Calculated properties

With G0W0@ωB97X-D3(BJ)//ωB97X-D3(BJ), we obtain for gaseous Ti(NH2)2(NMe2) (name: diamido(dimethylamido)titanium) (remark: not checked against measurements) a binding energy of occupied level 7 (counted from the highest, with levels of like energy grouped) of 13.1 eV, a binding energy of occupied level 8 (counted from the highest, with levels of like energy grouped) of 13.8 eV, a binding energy of occupied level 9 (counted from the highest, with levels of like energy grouped) of 15.0 eV, a binding energy of occupied level 10 (counted from the highest, with levels of like energy grouped) of 15.4 eV, a binding energy of occupied level 11 (counted from the highest, with levels of like energy grouped) of 15.7 eV and a binding energy of occupied level 12 (counted from the highest, with levels of like energy grouped) of 15.9 eV.
Calculations on gaseous CHFI (name: fluoroiodomethyl radical) with G0W0@ωB97X-D3(BJ)//ωB97X-D3(BJ) (remark: not checked against measurements) yield a binding energy of occupied level 7 (counted from the highest, with levels of like energy grouped) of 16.3 eV, a binding energy of occupied level 8 (counted from the highest, with levels of like energy grouped) of 16.8 eV, a binding energy of occupied level 9 (counted from the highest, with levels of like energy grouped) of 17.3 eV, a binding energy of occupied level 10 (counted from the highest, with levels of like energy grouped) of 18.4 eV, a binding energy of occupied level 11 (counted from the highest, with levels of like energy grouped) of 20.9 eV and a binding energy of occupied level 12 (counted from the highest, with levels of like energy grouped) of 21.3 eV.
Calculations on gaseous HfEtCl2 (name: dichloro(ethyl)hafnium) with G0W0@ωB97X-D3(BJ)//ωB97X-D3(BJ) (remark: not checked against measurements) yield a binding energy of occupied level 7 (counted from the highest, with levels of like energy grouped) of 13.3 eV, a binding energy of occupied level 8 (counted from the highest, with levels of like energy grouped) of 13.6 eV, a binding energy of occupied level 9 (counted from the highest, with levels of like energy grouped) of 14.9 eV, a binding energy of occupied level 10 (counted from the highest, with levels of like energy grouped) of 15.5 eV, a binding energy of occupied level 11 (counted from the highest, with levels of like energy grouped) of 20.2 eV and a binding energy of occupied level 12 (counted from the highest, with levels of like energy grouped) of 24.0 eV.
Calculations on gaseous SO2I2 (name: diiododioxosulfur) with G0W0@ωB97X-D3(BJ)//ωB97X-D3(BJ) yield a binding energy of occupied level 7 (counted from the highest, with levels of like energy grouped) of 13.0 eV, a binding energy of occupied level 8 (counted from the highest, with levels of like energy grouped) of 13.3 eV, a binding energy of occupied level 9 (counted from the highest, with levels of like energy grouped) of 16.4 eV, a binding energy of occupied level 10 (counted from the highest, with levels of like energy grouped) of 16.9 eV, a binding energy of occupied level 11 (counted from the highest, with levels of like energy grouped) of 17.0 eV and a binding energy of occupied level 12 (counted from the highest, with levels of like energy grouped) of 19.8 eV.
With G0W0@ωB97X-D3(BJ)//ωB97X-D3(BJ), we obtain for gaseous P(OEt)3 (name: triethoxyphosphine) a binding energy of occupied level 7 (counted from the highest, with levels of like energy grouped) of 12.5 eV, a binding energy of occupied level 8 (counted from the highest, with levels of like energy grouped) of 13.4 eV, a binding energy of occupied level 9 (counted from the highest, with levels of like energy grouped) of 13.7 eV, a binding energy of occupied level 10 (counted from the highest, with levels of like energy grouped) of 13.9 eV, a binding energy of occupied level 11 (counted from the highest, with levels of like energy grouped) of 14.1 eV and a binding energy of occupied level 12 (counted from the highest, with levels of like energy grouped) of 14.3 eV.
With G0W0@ωB97X-D3(BJ)//ωB97X-D3(BJ), we obtain for gaseous TiS (name: titanium monosulfide) (remark: not checked against measurements) a binding energy of occupied level 7 (counted from the highest, with levels of like energy grouped) of 18.8 eV.
With G0W0@ωB97X-D3(BJ)//ωB97X-D3(BJ), we obtain for gaseous ZrF(OH)3 (name: fluorotrihydroxozirconium) (remark: not checked against measurements) a binding energy of occupied level 7 (counted from the highest, with levels of like energy grouped) of 30.2 eV, a binding energy of occupied level 8 (counted from the highest, with levels of like energy grouped) of 34.3 eV, a binding energy of occupied level 9 (counted from the highest, with levels of like energy grouped) of 38.4 eV and a binding energy of occupied level 10 (counted from the highest, with levels of like energy grouped) of 38.8 eV.
With G0W0@ωB97X-D3(BJ)//ωB97X-D3(BJ), we obtain for gaseous MoO2(OH) (name: hydroxodioxomolybdenum) (remark: not checked against measurements) a binding energy of occupied level 7 (counted from the highest, with levels of like energy grouped) of 13.9 eV, a binding energy of occupied level 8 (counted from the highest, with levels of like energy grouped) of 14.4 eV, a binding energy of occupied level 9 (counted from the highest, with levels of like energy grouped) of 14.9 eV, a binding energy of occupied level 10 (counted from the highest, with levels of like energy grouped) of 18.2 eV, a binding energy of occupied level 11 (counted from the highest, with levels of like energy grouped) of 28.3 eV and a binding energy of occupied level 12 (counted from the highest, with levels of like energy grouped) of 31.5 eV.
With G0W0@ωB97X-D3(BJ)//ωB97X-D3(BJ), we obtain for gaseous SiMe3(OiPr) (name: isopropoxytrimethylsilane) a binding energy of occupied level 7 (counted from the highest, with levels of like energy grouped) of 13.9 eV, a binding energy of occupied level 8 (counted from the highest, with levels of like energy grouped) of 14.4 eV, a binding energy of occupied level 9 (counted from the highest, with levels of like energy grouped) of 14.9 eV, a binding energy of occupied level 10 (counted from the highest, with levels of like energy grouped) of 15.0 eV, a binding energy of occupied level 11 (counted from the highest, with levels of like energy grouped) of 15.5 eV and a binding energy of occupied level 12 (counted from the highest, with levels of like energy grouped) of 17.4 eV.